First-principles data

DFT (PBE) gives FeCoNi in Pmc21, No. 26 (2/2 superlattice) a calculated density of 8.624 g cm⁻³, an average distance from each atom to its closest neighbor of 2.479 Å, a unit-cell parameter a of 12.28 Å, a lattice constant b of 5.034 Å, a lattice parameter c of 4.324 Å and an average distance from Co to its 12 nearest neighbors of 2.503 Å.

DFT (PBE) predicts that Co2AgPd in P-6m2, No. 187 (1/1 superlattice) has a calculated density of 9.885 g cm⁻³, an average distance from each atom to its closest neighbor of 2.642 Å, a unit-cell parameter a of 2.705 Å, a lattice parameter c of 8.802 Å, an average distance from Ag to its 12 nearest neighbors of 2.742 Å and an average distance from Pd to its 12 nearest neighbors of 2.663 Å.

DFT (PBE) gives wurtzite HgS in P63mc a calculated density of 7.178 g cm⁻³, an average distance from each atom to its closest neighbor of 2.592 Å, a unit-cell parameter a of 4.239 Å, a lattice parameter c of 6.918 Å and an average distance from Hg to its 4 nearest neighbors of 2.595 Å. When HgS (cinnabar, P3121) is measured, the density is 8.12 g/cm³ (293 K).

DFT (r2SCAN) predicts that SnPbCSi in Pm, No. 6 (4/4 superlattice) has a calculated density of 6.695 g cm⁻³, an average distance from each atom to its closest neighbor of 2.379 Å, a unit-cell parameter a of 5.713 Å, a lattice constant b of 3.964 Å, a lattice parameter c of 16.03 Å and a lattice angle β of the conventional cell of 90.00 degrees.

PBE+D3(BJ) predicts that TiSnSe2S2 in P3m1, No. 156 (2/2 superlattice) has a calculated density of 4.866 g cm⁻³, an average distance from each atom to its closest neighbor of 2.546 Å, a unit-cell parameter a of 3.605 Å, a lattice parameter c of 11.79 Å, an average distance from S to its 3 nearest neighbors of 2.501 Å and an average distance from Se to its 3 nearest neighbors of 2.635 Å.

DFT (PBE) predicts that ordered InSb0.5As0.5 in P3m1, No. 156 (4/4 superlattice) has a calculated density of 5.361 g cm⁻³, an average distance from each atom to its closest neighbor of 2.752 Å, a unit-cell parameter a of 4.528 Å, a lattice parameter c of 29.75 Å, an average distance from Sb to its 4 nearest neighbors of 2.833 Å and an average distance from As to its 4 nearest neighbors of 2.727 Å.

DFT (PBEsol) predicts that InBNAs in R3m has a calculated density of 6.031 g cm⁻³, an average distance from each atom to its closest neighbor of 1.833 Å, a unit-cell parameter a of 3.451 Å, a lattice parameter c of 17.19 Å and an average distance from As to its 3 nearest neighbors of 2.133 Å.

DFT (PBEsol) gives Cd4S2TeSe in Pm (2 + 2 superlattice) a calculated density of 5.371 g cm⁻³, an average distance from each atom to its closest neighbor of 2.576 Å, a unit-cell parameter a of 7.011 Å, a lattice constant b of 4.287 Å, a lattice parameter c of 14.82 Å and a lattice angle β of the conventional cell of 90.02 degrees.

DFT (PBE) gives ordered Cd0.5Mg0.5Se0.25Te0.75 in Pmm2, No. 25 a calculated density of 4.562 g cm⁻³, an average distance from each atom to its closest neighbor of 2.732 Å, a unit-cell parameter a of 4.572 Å, a lattice constant b of 9.148 Å, a lattice parameter c of 6.399 Å and an average distance from Mg to its 4 nearest neighbors of 2.763 Å.

DFT (PBEsol) predicts that HfZrCN in C2/m, No. 12 (1/1 superlattice) has a calculated density of 10.19 g cm⁻³, an average distance from each atom to its closest neighbor of 2.280 Å, a unit-cell parameter a of 10.75 Å, a lattice constant b of 3.241 Å, a lattice parameter c of 5.618 Å and a lattice angle β of the conventional cell of 100.0 degrees.

PBE+D3(BJ) predicts that ordered MoSTe0.5Se0.5 in P3m1, No. 156 (1/1 superlattice) has a calculated density of 6.621 g cm⁻³, an average distance from each atom to its closest neighbor of 2.480 Å, a unit-cell parameter a of 3.264 Å, a lattice parameter c of 12.57 Å, an average distance from Se to its 3 nearest neighbors of 2.536 Å and an average distance from Te to its 3 nearest neighbors of 2.707 Å.

DFT (PBE) predicts that ScInGaN3 in Cm, No. 8 has a calculated density of 5.352 g cm⁻³, an average distance from each atom to its closest neighbor of 2.032 Å, a unit-cell parameter a of 5.971 Å, a lattice constant b of 10.38 Å, a lattice parameter c of 5.435 Å and a lattice angle β of the conventional cell of 90.17 degrees.

DFT (PBEsol) gives TiCrCoNiSb2 in R3m (1 + 1 superlattice) a calculated density of 7.756 g cm⁻³, an average distance from each atom to its closest neighbor of 2.461 Å, a unit-cell parameter a of 4.137 Å, a lattice parameter c of 19.98 Å, an average distance from Co to its 8 nearest neighbors of 2.499 Å and an average distance from Ni to its 8 nearest neighbors of 2.548 Å.

DFT (PBE) gives NiPdGeSi in Pm, No. 6 (1/1 superlattice) a calculated density of 7.640 g cm⁻³, an average distance from each atom to its closest neighbor of 2.381 Å, a unit-cell parameter a of 5.549 Å, a lattice constant b of 3.457 Å, a lattice parameter c of 6.024 Å and a lattice angle β of the conventional cell of 90.41 degrees.

DFT (PBE) predicts that BaSrCa2N2Cl2 in R3m (1 + 1 superlattice) has a calculated density of 3.755 g cm⁻³, an average distance from each atom to its closest neighbor of 2.664 Å, a unit-cell parameter a of 3.822 Å, a lattice parameter c of 42.36 Å and an average distance from Sr to its 3 nearest neighbors of 2.580 Å.